{"compound": "As_2O≡Ga• centre near the interface of Al2O3 on Ga-terminated GaAs(001)", "system": "0.5 Å into the GaAs from interface 2, the lower cation-terminated (001) face of GaAs against Al2O3, total charge +1, reaction: Ga-H + H in a bond of the channel → bare Ga + H2", "method": "r2SCAN", "remark": "one path at one site in one model; the bonds that change differ from those named; the reactants have a lower arrangement; not checked against measurements", "energy of the initial configuration referenced to the lone neutral dangling bond, a free H2 molecule and a hole at the GaAs VBM [eV]": -0.06}